[DFT-r2SCAN] Lu3ScO6 [R-3], Lu and Sc on each other's sites, charge: 0: ΔE for site exchange of a nearby atom pair = 0.35 eV
[DFT-r2SCAN] cubic Gd₃Ga₅O₁₂ [Ia3̄d], Ga_Gd + Gd_Ga antisite pair, charge: 0: ΔE for site exchange of a nearby atom pair = 2.94 eV